Calculated properties

Compound	Case	Method	Remark	Integrated IR absorption intensity per cell, polarised along the surface normal [km/mol]
α-cristobalite SiO2(101) with 4.9 single silanols per nm²	band of the bend of OH bonded to Si (mixed with the Si-O stretch of OH bonded to Si; motion of the slab's own bonds; the lower in wavenumber of 2 such; one mode per cell) at the reacting site before the step O-MoCl4* + BEt3 → O-MoEtCl3* + BEt2Cl (earlier: MoCl5 binds at O-H and loses Cl as HCl), 1.6 nm² cell	r2SCAN+rVV10	not checked against measurements	1.2